Simulation summary

Task: estimate the r²SCAN+rVV10 result for (diisopropylamino)silane adsorbed on bare W(110) slab (1.13 nm² surface unit cell).
Answer: shortest distance from the molecule's Si to the surface's W 2.49 Å, shortest distance from the molecule's H to the surface's W 1.80 Å, elongation of the molecule's most stretched Si-H bond on adsorption 18 % and net Bader charge of the adsorbed molecule -0.64 e